Simulation summary

## As(OEt)3 adsorbed on hydroxylated α-Al2O3(0001), with 15.3 bridging OH per nm², 0.73 intact molecules per nm²
r²SCAN+rVV10 results
minimum H-bond length, surface O-H···O (H···acceptor distance): 1.89 angstrom
largest change in As-O bond length on adsorption: 0.024 angstrom
largest change in C-O bond length on adsorption: 0.015 angstrom

## gaseous SnH2(PH3)
PBE0-D3(BJ) results
d(Sn-H), centre to ligand: 1.778 angstrom
d(Sn-P), centre to ligand: 2.672 angstrom
intrinsic atomic orbital (IAO) charge of the central Sn atom: 0.04 e
Bader partial charge on the Sn centre: 0.72 e